Computed values

Task: estimate the r2SCAN+rVV10 result for Ba6PdS5 (C2/m, monoclinic) (600 K).
Answer: cubic anharmonic force as a percentage of the harmonic force at classical thermal displacements 29 and percent 4-phonon contribution to τ⁻¹ of heat-carrying phonons 12

Task: estimate the r2SCAN+U result for cobalt orthogermanate (R-3m, rhombohedral) (300 K).
Answer: cubic anharmonic force as a percentage of the harmonic force at classical thermal displacements 16, percent 4-phonon contribution to τ⁻¹ of heat-carrying phonons 3 and percentage of κ_lat carried by phonon coherences 2

Task: estimate the r2SCAN+rVV10 result for PbS (P63mc) (at 300 K).
Answer: cubic anharmonic force as a percentage of the harmonic force at classical thermal displacements 24, percent 4-phonon contribution to τ⁻¹ of heat-carrying phonons 15 and percentage of κ_lat carried by phonon coherences 14

Q: What does r²SCAN give for eta-TiNi3 (P63/mmc) (at 300 K)?
A: The cubic anharmonic force as a percentage of the harmonic force at classical thermal displacements is 14, the percent 4-phonon contribution to τ⁻¹ of heat-carrying phonons is 8 and the percentage of κ_lat carried by phonon coherences is 4.

Q: What does r²SCAN give for ordered AuGaSe1.5S0.5 (C2, monoclinic) (600 K)?
A: The cubic anharmonic force as a percentage of the harmonic force at classical thermal displacements is 30, the percent 4-phonon contribution to τ⁻¹ of heat-carrying phonons is 25 and the percentage of κ_lat carried by phonon coherences is 25.

Task: estimate the r²SCAN result for PbLa3VO8 (Cmcm, orthorhombic) (300 K).
Answer: cubic anharmonic force as a percentage of the harmonic force at classical thermal displacements 16, percent 4-phonon contribution to τ⁻¹ of heat-carrying phonons 11 and percentage of κ_lat carried by phonon coherences 17

Q: What does r²SCAN give for Ba2Pd(PO4)2 (C2/m, monoclinic) (300 K)?
A: The cubic anharmonic force as a percentage of the harmonic force at classical thermal displacements is 14, the percent 4-phonon contribution to τ⁻¹ of heat-carrying phonons is 11 and the percentage of κ_lat carried by phonon coherences is 4.

Q: What does r2SCAN+rVV10 give for potassium hexaiodotechnetate(IV) (P21/c, monoclinic) (300 K)?
A: The cubic anharmonic force as a percentage of the harmonic force at classical thermal displacements is 24, the percent 4-phonon contribution to τ⁻¹ of heat-carrying phonons is 21 and the percentage of κ_lat carried by phonon coherences is 29.

Q: What does r²SCAN give for MgMnVS4 (Imm2) (at 600 K)?
A: The cubic anharmonic force as a percentage of the harmonic force at classical thermal displacements is 29, the percent 4-phonon contribution to τ⁻¹ of heat-carrying phonons is 11 and the percentage of κ_lat carried by phonon coherences is 16.

Q: What does r2SCAN+rVV10 give for Ba2Cd2As3 (C2/m) (at 300 K)?
A: The cubic anharmonic force as a percentage of the harmonic force at classical thermal displacements is 22, the percent 4-phonon contribution to τ⁻¹ of heat-carrying phonons is 6 and the percentage of κ_lat carried by phonon coherences is 8.

Q: What does r2SCAN+U give for CaMn2SnO6 (R3) (at 600 K)?
A: The cubic anharmonic force as a percentage of the harmonic force at classical thermal displacements is 22, the percent 4-phonon contribution to τ⁻¹ of heat-carrying phonons is 8 and the percentage of κ_lat carried by phonon coherences is 13.

Q: What does r²SCAN give for LaAlO3 (Imma) (at 600 K)?
A: The cubic anharmonic force as a percentage of the harmonic force at classical thermal displacements is 16, the percent 4-phonon contribution to τ⁻¹ of heat-carrying phonons is 16 and the percentage of κ_lat carried by phonon coherences is 18.

Task: estimate the r²SCAN result for Ac2BiIrO8 (P-1, triclinic) (300 K).
Answer: cubic anharmonic force as a percentage of the harmonic force at classical thermal displacements 15, percent 4-phonon contribution to τ⁻¹ of heat-carrying phonons 5 and percentage of κ_lat carried by phonon coherences 3

Q: What does r²SCAN give for 14H-silicon carbide (300 K)?
A: The cubic anharmonic force as a percentage of the harmonic force at classical thermal displacements is 10, the percent 4-phonon contribution to τ⁻¹ of heat-carrying phonons is 1 and the percentage of κ_lat carried by phonon coherences is 1.

Q: What does r²SCAN give for Ca2BN2H (Pnma) (at 600 K)?
A: The cubic anharmonic force as a percentage of the harmonic force at classical thermal displacements is 24, the percent 4-phonon contribution to τ⁻¹ of heat-carrying phonons is 25 and the percentage of κ_lat carried by phonon coherences is 21.

Task: estimate the r²SCAN result for Nd2O2(O2) (C2/m, monoclinic) (600 K).
Answer: cubic anharmonic force as a percentage of the harmonic force at classical thermal displacements 26, percent 4-phonon contribution to τ⁻¹ of heat-carrying phonons 9 and percentage of κ_lat carried by phonon coherences 5